Calculated properties

crystal, symmetry, functional, wavelength at the reflectance minimum [nm], reflectance at the local minimum of the reflection spectrum [%]
RuZnP, Pnma, DFT-r2SCAN, 630, 45
AuNi4Mn, #216, DFT-r2SCAN, 410, 51
Ti3Co2Ni, P4/mmm, DFT-r2SCAN, 670, 41
Hf2Pd3Zn2, C2/m, DFT-r2SCAN, 420, 33
Sn3Au4MgBa2, #115, DFT-r2SCAN, 700, 51
Y5BiSe4, C2/m, r2SCAN+rVV10, 540, 19
In2Ni3Mg, #191, DFT-r2SCAN, 390, 40
Cu5Sc6, #71, DFT-r2SCAN, 460, 33